DFT results

| Formula | System | Functional | Remark | ⁶⁹Ga isotropic hyperfine coupling [MHz] | ⁶⁹Ga anisotropic hyperfine parameter b (A∥ = a + 2b) [MHz] |
|---|---|---|---|---|---|
| gallium(III) nitride | pair made of an interstitial Be atom and Mn incorporated on the Ga sublattice, charge +2, spin 2, about Cs symmetry, nucleus: Ga with 4 N at 1.94 to 1.95 Å, 3.18 Å from the atom with the most spin, mean of 2 alike | DD-PBE0 on HSE06 geometries | the isotropic part lacks core polarization | 14.9 | 1.07 |